Computed values

LaPb(001) surface (space group I41/amd, No. 141), 11.0 Å slab; r2SCAN meta-GGA; specific surface energy: 0.5 J/m2
SnSe(110) surface (space group I4/mmm, No. 139), 12.1 Å slab; HSE06 hybrid DFT (remark: doubtful: it includes the strain energy of another functional's geometry); specific surface energy: 0.1 J/m2
Fr3IrF6(110) surface (space group Fm-3m, No. 225), 13.6 Å slab; PET-MAD-S 1.6 (machine-learned potential) (remark: doubtful: the cells may differ in a second way, such as a distortion that only some of them made, so their differences needn't come from the stated change); specific surface energy: 0.2 J/m2
RuPt(10-11) surface (space group R-3m, No. 166), 7.0 Å slab; PET-OMat-S (machine-learned potential); specific surface energy: 2.4 J/m2
ordered ZnS0.2Se0.4Te0.4(100) surface (space group I-4m2, No. 119), 6.1 Å slab; DFT (PBEsol); specific surface energy: 0.4 J/m2
Cu2SiS3 (space group Imm2), (100) surface, 10.9 Å film; DFT-LDA (remark: doubtful: it includes the strain energy of another functional's geometry); specific surface energy: 0.5 J/m2
ordered ZnSe0.5Te0.5(010) surface (space group Cm, No. 8), 8.3 Å slab; SG4 (remark: doubtful: it includes the strain energy of another functional's geometry); specific surface energy: 0.3 J/m2
RbAuCdS2 (space group Pcca), (001) surface, 13.9 Å film; PET-MAD-S 1.6 (machine-learned potential); specific surface energy: 0.6 J/m2
TaPd3(10-10) surface (space group P63/mmc, No. 194), 14.2 Å slab; HSE06 hybrid DFT (remark: doubtful: it includes the strain energy of another functional's geometry); specific surface energy: 1.8 J/m2
ordered Mg0.25Zn0.75O(100) surface (space group I4/mmm, No. 139), 8.5 Å slab; HISS (remark: doubtful: it includes the strain energy of another functional's geometry); specific surface energy: 0.9 J/m2
Nb5Mo4Cu(101) surface (space group P4/mmm, No. 123), 9.4 Å slab; MACE-MPA-0 (machine-learned potential); specific surface energy: 2.7 J/m2
ordered CdS0.5Se0.5(110) surface (space group I-42d, No. 122), 8.4 Å slab; r2SCAN meta-GGA; specific surface energy: 0.4 J/m2
Mg5HfAg4(110) surface (space group P4/mmm, No. 123), 6.7 Å slab; HSE06 hybrid DFT (remark: doubtful: it includes the strain energy of another functional's geometry); specific surface energy: 1.0 J/m2
Sc3Ta2NbC6(010) surface (space group C2/m, No. 12), 9.5 Å slab; DFT (PBEsol); specific surface energy: 3.4 J/m2
Ir2PdSi2(100) surface (space group P4/mbm, No. 127), 14.0 Å slab; DFT-LDA (remark: doubtful: it includes the strain energy of another functional's geometry); specific surface energy: 2.5 J/m2
Ti3Ir2Pt (space group P4/mmm), (101) surface, 11.1 Å film; rev-vdW-DF2 (remark: doubtful: it includes the strain energy of another functional's geometry); specific surface energy: 2.6 J/m2
Nb6VPd(100) surface (space group I4/mmm, No. 139), 11.4 Å slab; r²SCAN+SOC (remark: doubtful: it includes the strain energy of another functional's geometry); specific surface energy: 2.3 J/m2
rocksalt TmAs(110) surface, 6.1 Å slab; PBEsol+SOC; specific surface energy: 1.3 J/m2
MgSc2Ir (space group P4/mmm), (110) surface, 17.6 Å film; HSE03 (remark: doubtful: it includes the strain energy of another functional's geometry); specific surface energy: 1.1 J/m2
V5Se4(101) surface (space group I4/m, No. 87), 9.2 Å slab; MACE-MPA-0 (machine-learned potential); specific surface energy: 1.0 J/m2
Ga6PAs5(100) surface (space group C2, No. 5), 17.9 Å slab; DFT-LDA (remark: doubtful: it includes the strain energy of another functional's geometry); specific surface energy: 0.8 J/m2
CrIr(11-20) surface (space group P-6m2, No. 187), 12.0 Å slab; r²SCAN+rVV10 (remark: doubtful: the cells may be in different spin or electronic states, so their differences needn't come from the stated change); specific surface energy: 3.6 J/m2
Rh3Zn2Sb(11-20) surface (space group P-3m1, No. 164), 6.5 Å slab; DFT (PBEsol); specific surface energy: 1.4 J/m2
Hg2SiS4(101) surface (space group I-42m, No. 121), 15.1 Å slab; r²SCAN-L (remark: doubtful: it includes the strain energy of another functional's geometry); specific surface energy: 0.1 J/m2
hexagonal LaH3O3(0001) surface, 9.5 Å slab; PET-OMat-S (machine-learned potential); specific surface energy: 0.5 J/m2
TiMn2O6(10-10) surface (space group P-31m, No. 162), 8.3 Å slab; PET-OMat-S (machine-learned potential) (remark: not the ground state); specific surface energy: 1.6 J/m2
TaW2MoN4(11-20) surface (space group P-6m2, No. 187), 7.1 Å slab; HSEsol+SOC (remark: doubtful: it includes the strain energy of another functional's geometry); specific surface energy: 3.0 J/m2
ScTaGa (space group P4/nmm), (001) surface, 14.9 Å film; PBEsol+SOC; specific surface energy: 1.0 J/m2
BaCuTeO6(11-20) surface (space group P312, No. 149), 10.3 Å slab; DFT (PBEsol); specific surface energy: 0.9 J/m2
MgHf2Ir3(101) surface (space group P4/mmm, No. 123), 9.0 Å slab; PET-OMat-S (machine-learned potential); specific surface energy: 2.1 J/m2
MgHg2SSe2(110) surface (space group Cmc21, No. 36), 12.6 Å slab; r²SCAN+SOC (remark: doubtful: it includes the strain energy of another functional's geometry); specific surface energy: 0.4 J/m2
ordered In0.25Ga0.25Al0.5P(100) surface (space group I-42m, No. 121), 13.9 Å slab; MACE-MPA-0 (machine-learned potential); specific surface energy: 1.0 J/m2